Simulation summary

| compound | space group | method | remark | result |
|---|---|---|---|---|
| MgSc2SiO6 | R-3 | BEEF-vdW | doubtful | hole mass (harmonic mean over directions) 2.594 m_e |
| K2SnBrI3 | Immm | PET-OMat-S (machine-learned potential) | without LO-TO splitting | highest zone-center phonon 99 cm⁻¹ |